- rhombohedral MgRuP$_2$ in R3m, rhombohedral, pressure: 1 GPa: GGA-PBE density of states within about 0.2 eV of the Fermi level 0.862 states/eV per atom, mean Fermi velocity 3.395 10⁵ m/s
- hexagonal WP (tungsten phosphide) in P$\bar{6}$m2, hexagonal, pressure: 2.5 GPa: GGA-PBE density of states within about 0.2 eV of the Fermi level 0.368 states/eV per atom, mean Fermi velocity 7.025 10⁵ m/s
- orthorhombic V$_3$B$_4$ in Immm, orthorhombic, +0.8% (001) biaxial strain: GGA-PBEsol density of states within about 0.2 eV of the Fermi level 0.418 states/eV per atom, energy relative to the unstrained cell 2.148 meV/atom, mean in-plane stress, positive in tension 5.326 GPa
- tetragonal CuTlO$_2$ in P4/mmm, tetragonal, pressure: 12 GPa: RPBE density of states within about 0.2 eV of the Fermi level 0.320 states/eV per atom, mean Fermi velocity 5.518 10⁵ m/s